triclinic NF (P$\bar{1}$) was studied in LDA, where its computed band gap E$_{g}$ equals 3.0 eV.

monoclinic CH$_{8}$AsN$_{3}$O$_{4}$ (P2$_{1}$/c) (under an applied pressure of 4 GPa) was studied in HSE06+D3, where its computed band gap E$_{g}$ equals 5.7 eV.